Calculated properties

* intermetallic Y2Mg3Zn3 [R3m]: DFT (r2SCAN) plasma frequency 4.61 eV, square root of the mean-square Fermi velocity 6.95 ×10⁵ m/s, product of electrical resistivity ρ and carrier mean free path λ 16.5 ×10⁻¹⁶ Ω m², min. plasma freq. 4.51 eV, largest intraband plasma frequency 4.66 eV, ρλ product along the best axis 16.3 ×10⁻¹⁶ Ω m²
* Ti5Co6Al [Immm]: DFT (r2SCAN) plasma frequency 2.80 eV, square root of the mean-square Fermi velocity 3.00 ×10⁵ m/s, product of electrical resistivity ρ and carrier mean free path λ 20.3 ×10⁻¹⁶ Ω m², min. plasma freq. 2.51 eV, largest intraband plasma frequency 3.16 eV, ρλ product along the best axis 16.7 ×10⁻¹⁶ Ω m²